Task: estimate the r2SCAN meta-GGA result for GaSc$_{5}$S$_{4}$ (I4/m) (metal: Ba, role: anode).
Answer: average voltage vs. Ba down to 0.05 V 0.33 V, Ba storage capacity down to 0.05 V 507 mAh/g and volume expansion on discharge to 0.05 V vs. Ba metal 118 %